First-principles data

[PBEsol on r²SCAN geometries] Hf [P63/mmc], Os on Hf's site at the I2 stacking fault on (0001) (remark: not checked against measurements; a lower structure may be missing): segregation energy (on the site nearest the fault plane, negative if bound) = 0.037 eV, segregation energy (on the lowest site near the fault, negative if bound) = -0.192 eV
[PBEsol on rescaled r²SCAN geometries (VASP)] gold [No. 225], selenium on a gold site at a coherent twin boundary (CTB) on (111) (remark: not checked against measurements; a lower structure may be missing): segregation energy (on the site nearest the fault plane, negative if bound) = -0.052 eV, segregation energy (on the lowest site near the fault, negative if bound) = -0.051 eV
[RPBE on rescaled rev-vdW-DF2 geometries] Si-terminated (021) surface of C49-TiSi2 containing one S-on-Ti point defect at a depth of 4.2 Å, axes a < c < b, S relaxes off the site (remark: the same calculation in rev-vdW-DF2 missed its lab check on pure metals; the real surface would probably be partly covered by its own adatoms; reference state: metastable, as a structure with a displaced host atom lies lower): segregation energy (from the like site 4.5 Å deep, negative if this site is favored) = 0.41 eV
[BEEF-vdW on rescaled rev-vdW-DF2 geometries] Ni in place of one Mo atom in the top plane of the Mo(100) surface (remark: the same calculation in rev-vdW-DF2 missed its lab check on pure metals; reference state: run without spin, though it may be magnetic): segregation energy (from the like site 4.6 Å deep, negative if this site is favored) = -1.66 eV
[HSE06 on r²SCAN geometries (VASP)] silicon [No. 194], substitutional O on the Si site at the I3 (T2) (0001) stacking fault, in the q = 0 charge state (remark: not checked against measurements): segregation energy (on the site nearest the fault plane, negative if bound) = 0.020 eV, segregation energy (on the lowest site near the fault, negative if bound) = 0.000 eV
[RPBE on r²SCAN geometries] platinum [No. 225], beryllium replacing platinum at the intrinsic stacking fault on the (111) plane (remark: not checked against measurements; a lower structure may be missing): segregation energy (on the site nearest the fault plane, negative if bound) = 0.064 eV, segregation energy (on the lowest site near the fault, negative if bound) = -0.028 eV
[HSE06 on r²SCAN geometries (VASP)] carbon [No. 227], zirconium replacing carbon at the intrinsic stacking fault on the (111) plane, in the q = 0 charge state (remark: not checked against measurements; a lower structure may be missing): segregation energy (on the site nearest the fault plane, negative if bound) = -0.889 eV
[PBEsol on rescaled r²SCAN geometries (VASP)] aluminum nitride [No. 216], gallium replacing aluminum at the intrinsic stacking fault on the (111) plane, in the q = 0 charge state (remark: not checked against measurements): segregation energy (on the site nearest the fault plane, negative if bound) = 0.060 eV, segregation energy (on the lowest site near the fault, negative if bound) = 0.002 eV
[BEEF-vdW on rescaled rev-vdW-DF2 geometries] Mo in place of one Al atom 2.9 Å below the Al-terminated NiAl(100) surface (remark: the same calculation in rev-vdW-DF2 missed its lab check on pure metals): segregation energy (from the like site 5.7 Å deep, negative if this site is favored) = -0.23 eV
[PBEsol on r²SCAN geometries] ZrN [Fm-3m], W on Zr's site at the coherent twin boundary through the cations on (111) (remark: not checked against measurements; the reference site may not be converged): segregation energy (on the site nearest the fault plane, negative if bound) = -0.091 eV, segregation energy (on the site near the fault that is lowest in r2SCAN, but not in this method, negative if bound) = 0.030 eV
[rev-vdW-DF2] Sc in place of one Rh atom in the top plane of the Rh(110) surface (remark: this method missed its lab check on pure metals; reference state: run without spin, though it may be magnetic): segregation energy (from the like site 5.2 Å deep, negative if this site is favored) = -0.90 eV
[r²SCAN] zirconium [No. 194], Os substituting for Zr at the I2 intrinsic stacking fault on (0001) (remark: not checked against measurements; a lower structure may be missing; may be too low, as whole planes slid): segregation energy (on the site nearest the fault plane, negative if bound) = 0.063 eV, segregation energy (on the lowest site near the fault, negative if bound) = -0.255 eV